Simulation summary

When the La-Y pair (La_Zr–Y_Zr) in tetragonal ZrSiO4 (I41/amd) (charge 0, spin 1, about C1 symmetry, nucleus: O with 1 Si at 1.60 Å, 1 Y at 2.29 Å and 1 La at 2.40 Å, 5.61 Å from the atom with the most spin) is calculated with r2SCAN on HSE06 geometries (remark: the defect's images may have set the spin's place), the quadrupole coupling eQVzz/h of ¹⁷O is -4.85 MHz and the net spin on the atom (in its Voronoi cell) is 0.303 electrons.
When the Ga-vacancy pair (Ga_Al–v_Al) in α-Al2O3 (R-3c) (charge -2, spin 1/2, about C1 symmetry, nucleus: O with 3 Al at 1.86 to 2.00 Å, with the most spin) is calculated with r2SCAN on HSE06 geometries, the quadrupole coupling eQVzz/h of ¹⁷O is -11.0 MHz and the net spin on the atom (in its Voronoi cell) is 0.694 electrons.
When Ga-site Rh in monoclinic InGaZnO4 (P2/m) (Ga and Zn ordered in rows, charge -1, spin 1/2, about Cs symmetry, nucleus: O with 2 Ga at 1.87 to 2.15 Å and 2 Zn at 1.99 Å, 3.67 Å from the atom with the most spin) is calculated with r2SCAN on HSE06 geometries, the quadrupole coupling eQVzz/h of ¹⁷O is -2.43 MHz and the net spin on the atom (in its Voronoi cell) is 0.010 electrons.
We ran r2SCAN on HSE06 geometries on the Ga-vacancy pair (Ga_Mg–v_Mg) in rock-salt MgO (charge 0, spin 1/2, about Cs symmetry, nucleus: O with 5 Mg at 2.00 to 2.05 Å, 3.05 Å from the atom with the most spin) (remark: HSE06, which gave the structure, may spread the hole too far) and found that its quadrupole coupling eQVzz/h of ¹⁷O is 0.94 MHz and its net spin on the atom (in its Voronoi cell) is 0.059 electrons.
We ran r2SCAN on HSE06 geometries on the Al-N pair (Al_Y–N_O) in C-type Y2O3 (charge 0, spin 1/2, on the Y site with 6 O at a mean 2.28 Å, about C1 symmetry, nucleus: O with 3 Y at 2.17 to 2.20 Å, 2.83 Å from the atom with the most spin) and found that its quadrupole coupling eQVzz/h of ¹⁷O is 0.90 MHz and its net spin on the atom (in its Voronoi cell) is 0.054 electrons.
We ran r2SCAN on HSE06 geometries on the W-H pair (W_Hf–H_i) in baddeleyite-type HfO2 (charge +1, spin 1, about C1 symmetry, nucleus: O with 1 W at 2.01 Å and 2 Hf at 2.07 to 2.16 Å, 2.01 Å from the atom with the most spin) and found that its quadrupole coupling eQVzz/h of ¹⁷O is -2.14 MHz and its net spin on the atom (in its Voronoi cell) is 0.071 electrons.
When the Mg-Li pair (Mg_Si–Li_i) in quartz (SiO2) (P3221) (charge +1, spin 1, about C2 symmetry, nucleus: O with 2 Si at 1.60 to 1.63 Å, 2.5 Å from the atom with the most spin, mean of 2 alike) is calculated with r2SCAN on HSE06 geometries (remark: the ground state is unsure), the quadrupole coupling eQVzz/h of ¹⁷O is -4.29 MHz and the net spin on the atom (in its Voronoi cell) is 0.083 electrons.
We ran r2SCAN on HSE06 geometries on the Al-Ta pair (Al_Sn–Ta_Sn) in cassiterite (SnO2) (charge +1, spin 1/2, about Cs symmetry, nucleus: O with 1 Al at 2.03 Å and 2 Sn at 2.21 to 2.25 Å, with the most spin) and found that its quadrupole coupling eQVzz/h of ¹⁷O is -8.76 MHz and its net spin on the atom (in its Voronoi cell) is 0.684 electrons.
When vanadium (V, which isn't a vacancy) on Ge's site in rutile GeO2 (P42/mnm) (charge -1, spin 1, about D2h symmetry, nucleus: O with 2 Ge at 1.84 Å and 1 V at 1.97 Å, 1.97 Å from the atom with the most spin, mean of 2 alike) is calculated with r2SCAN on HSE06 geometries, the quadrupole coupling eQVzz/h of ¹⁷O is 6.01 MHz and the net spin on the atom (in its Voronoi cell) is 0.003 electrons.
We ran r2SCAN on HSE06 geometries on the La-Ti pair (La_Hf–Ti_Hf) in tetragonal HfSiO4 (I41/amd) (charge +1, spin 1, about C1 symmetry, nucleus: O with 1 Si at 1.65 Å and 1 Hf at 2.08 Å, 7.05 Å from the atom with the most spin) and found that its quadrupole coupling eQVzz/h of ¹⁷O is -7.50 MHz and its net spin on the atom (in its Voronoi cell) is 0.480 electrons.
We ran r2SCAN on HSE06 geometries on the La-H pair (La_Hf–H_i) in HfZrO4 (Pc) (polar orthorhombic phase, Hf and Zr in alternate (001) planes, charge +1, spin 1/2, about C1 symmetry, nucleus: O with 1 O at 2.07 Å, 2 Hf at 2.20 to 2.25 Å and 2 Zr at 2.20 to 2.35 Å, 2.07 Å from the atom with the most spin) (remark: a lower, rearranged state exists) and found that its quadrupole coupling eQVzz/h of ¹⁷O is -5.94 MHz and its net spin on the atom (in its Voronoi cell) is 0.387 electrons.
When the F-Fe pair (F_O–Fe_Ga) in monoclinic Ga2O3 (charge 0, spin 2, on the O site with 3 Ga at a mean 1.91 Å and the Ga site with 6 O at a mean 2.00 Å, about C1 symmetry, nucleus: O with 3 Ga at 1.86 to 2.01 Å and 1 Fe at 2.19 Å, 2.19 Å from the atom with the most spin, mean of 2 alike) is calculated with DD-PBE0 on HSE06 geometries (remark: the sign means little, as η is near 1), the quadrupole coupling eQVzz/h of ¹⁷O is -3.12 MHz.